DFT results

4H-CSi (P63mc), complex of phosphorus substituting for silicon and a nitrogen interstitial defect, ground-state configuration in each charge state | DD-r2SCAN (remark: not checked against measurements) | relaxation volume in charge state +1 with the Fermi level at the valence band maximum 8.6 Å3 | Ω_rel for q = +1 with E_F at the conduction-band minimum 9.1 Å3 | biaxial strain coefficient of the formation energy ((001) plane, tensile strain positive) in charge state +1, Fermi energy at the valence-band maximum -302 meV/% | strain derivative of the defect formation energy for uniaxial stress along [100] (tensile strain positive), charge state +1, E_F at the VBM, minimum over defect orientations -191 meV/% | maximum strain derivative of the defect formation energy over orientations, uniaxial tension along [100], charge state +1, Fermi level at the VBM -3 meV/%
diamond cubic Si, complex of substitutional carbon and substitutional zinc, ground-state configuration in each charge state | DFT-HSE06 | relaxation volume in charge state -1 with the Fermi level at the valence band maximum -21.6 Å3 | Ω_rel for q = -1 with E_F at the conduction-band minimum -18.8 Å3 | lowest (most negative or least positive) strain derivative of the formation energy among defect orientations, (001) biaxial tension, charge state -1, Fermi level at the valence band maximum 127 meV/% | max. slope of formation energy vs. (001) biaxial tensile strain across orientational variants of the defect, q = -1, E_F = VBM 186 meV/% | strain derivative of the defect formation energy for uniaxial stress along [110] (tensile strain positive), charge state -1, E_F at the VBM, minimum over defect orientations 50 meV/% | maximum strain derivative of the defect formation energy over orientations, uniaxial tension along [110], charge state -1, Fermi level at the VBM 123 meV/%
alpha-quartz O2Si (P3221), complex of tin substituting for silicon and a vacant silicon site, ground-state configuration in each charge state | DD-r2SCAN (remark: depends on the cell's size; not checked against measurements) | relaxation volume of the defect with charge 0 -6.2 Å3 | rate of change of formation energy with (001) in-plane biaxial tensile strain at charge 0 -54 meV/% | strain sensitivity of the defect formation energy under [100] uniaxial tensile stress, signed minimum over orientations (q = 0) -63 meV/% | highest slope of formation energy vs. tensile strain among defect orientations, uniaxial stress along [100], charge 0 8 meV/%
monoclinic HfO2, complex of indium substituting for hafnium and a copper interstitial defect, ground-state configuration in each charge state | DFT-HSE06 (remark: not checked against measurements) | relaxation volume in charge state +1 with the Fermi level at the valence band maximum 8.7 Å3 | Ω_rel for q = +1 with E_F at the conduction-band minimum 8.8 Å3
C (Fd-3m), S on C's site next to interstitial H, in its lowest form at each charge | DFT-r2SCAN | relaxation volume of the defect with charge 0 10.7 Å3 | lower bound over defect orientations of the formation energy change per unit tensile biaxial strain in the (001) plane, defect charge 0 -632 meV/% | upper bound over defect orientations of the formation energy change per unit tensile biaxial strain in the (001) plane, defect charge 0 -493 meV/% | strain sensitivity of the defect formation energy under [110] uniaxial tensile stress, signed minimum over orientations (q = 0) -465 meV/% | highest slope of formation energy vs. tensile strain among defect orientations, uniaxial stress along [110], charge 0 -159 meV/%
hexagonal GaN, complex of scandium substituting for gallium and a vacant nitrogen site, ground-state configuration in each charge state | DFT-r2SCAN (remark: not checked against measurements) | relaxation volume in charge state +1 with the Fermi level at the valence band maximum 3.0 Å3 | Ω_rel for q = +1 with E_F at the conduction-band minimum 8.7 Å3 | biaxial strain coefficient of the formation energy ((001) plane, tensile strain positive) in charge state +1, Fermi energy at the valence-band maximum -124 meV/% | strain derivative of the defect formation energy for uniaxial stress along [100] (tensile strain positive), charge state +1, E_F at the VBM, minimum over defect orientations -54 meV/% | maximum strain derivative of the defect formation energy over orientations, uniaxial tension along [100], charge state +1, Fermi level at the VBM -17 meV/%
alpha-Al2O3 (R-3c), complex of carbon substituting for oxygen and magnesium substituting for aluminum, ground-state configuration in each charge state | DD-r2SCAN (remark: not checked against measurements) | relaxation volume in charge state -1 with the Fermi level at the valence band maximum 9.9 Å3 | Ω_rel for q = -1 with E_F at the conduction-band minimum 1.8 Å3
tetragonal GeO2, tantalum substituting for germanium, ground-state configuration in each charge state | DD-r2SCAN (remark: not checked against measurements) | relaxation volume in charge state +1 with the Fermi level at the valence band maximum 7.5 Å3 | Ω_rel for q = +1 with E_F at the conduction-band minimum 15.9 Å3 | biaxial strain coefficient of the formation energy ((001) plane, tensile strain positive) in charge state +1, Fermi energy at the valence-band maximum -137 meV/% | ∂E_form/∂ε for [100] uniaxial loading with free lateral relaxation, tensile strain positive, charge +1, Fermi energy at the VBM -36 meV/%
zinc-blende InP (F-43m), complex of silicon substituting for indium and a vacant phosphorus site, ground-state configuration in each charge state | DFT-r2SCAN (remark: the pair may not be bound) | relaxation volume in charge state +2 with the Fermi level at the valence band maximum -3.6 Å3 | Ω_rel for q = +2 with E_F at the conduction-band minimum 23.8 Å3 | biaxial strain coefficient of the formation energy ((001) plane, tensile strain positive) in charge state +2, Fermi energy at the valence-band maximum 14 meV/% | strain derivative of the defect formation energy for uniaxial stress along [110] (tensile strain positive), charge state +2, E_F at the VBM, minimum over defect orientations -7 meV/% | maximum strain derivative of the defect formation energy over orientations, uniaxial tension along [110], charge state +2, Fermi level at the VBM 21 meV/%
β-Ga2O3 (C2/m), complex of calcium substituting for gallium and lithium substituting for gallium, ground-state configuration in each charge state | DD-r2SCAN (remark: not checked against measurements) | relaxation volume in charge state -2 with the Fermi level at the valence band maximum 12.8 Å3 | Ω_rel for q = -2 with E_F at the conduction-band minimum -1.6 Å3
AlN2Ti (I41/amd), C bound to the Ti vacancy, C with 1 N nearest neighbours, one Al atom moved onto the Ti sublattice, host N displaced from ideal lattice positions | DFT-r2SCAN (remark: rough, from a coarse k-mesh) | relaxation volume 8.2 Å3
wurtzite AlN, complex of beryllium substituting for aluminum and titanium substituting for aluminum, ground-state configuration in each charge state | DD-r2SCAN (remark: not checked against measurements) | relaxation volume in charge state -1 with the Fermi level at the valence band maximum 0.8 Å3 | Ω_rel for q = -1 with E_F at the conduction-band minimum -6.3 Å3 | biaxial strain coefficient of the formation energy ((001) plane, tensile strain positive) in charge state -1, Fermi energy at the valence-band maximum -195 meV/% | strain derivative of the defect formation energy for uniaxial stress along [100] (tensile strain positive), charge state -1, E_F at the VBM, minimum over defect orientations -75 meV/% | maximum strain derivative of the defect formation energy over orientations, uniaxial tension along [100], charge state -1, Fermi level at the VBM -57 meV/%
diamond-cubic Ge (Fd-3m), complex of substitutional sulfur and substitutional antimony, ground-state configuration in each charge state | DFT-r2SCAN | relaxation volume in charge state +1 with the Fermi level at the valence band maximum 13.2 Å3 | Ω_rel for q = +1 with E_F at the conduction-band minimum 20.6 Å3 | biaxial strain coefficient of the formation energy ((001) plane, tensile strain positive) in charge state +1, Fermi energy at the valence-band maximum -77 meV/% | strain derivative of the defect formation energy for uniaxial stress along [110] (tensile strain positive), charge state +1, E_F at the VBM, minimum over defect orientations -77 meV/% | maximum strain derivative of the defect formation energy over orientations, uniaxial tension along [110], charge state +1, Fermi level at the VBM 2 meV/%
cubic AsGa, complex of oxygen substituting for arsenic and silicon substituting for arsenic, ground-state configuration in each charge state | DFT-r2SCAN | relaxation volume of the defect with charge 0 -16.0 Å3 | lower bound over defect orientations of the formation energy change per unit tensile biaxial strain in the (001) plane, defect charge 0 77 meV/% | upper bound over defect orientations of the formation energy change per unit tensile biaxial strain in the (001) plane, defect charge 0 95 meV/% | strain sensitivity of the defect formation energy under [110] uniaxial tensile stress, signed minimum over orientations (q = 0) 2 meV/% | highest slope of formation energy vs. tensile strain among defect orientations, uniaxial stress along [110], charge 0 77 meV/%
HfZrO4 (Pc), Ga on Hf's site next to W on Hf's site, an ordered alloy, in its lowest form at each charge | DFT-r2SCAN (remark: not checked against measurements) | relaxation volume of the defect with charge 0 -4.8 Å3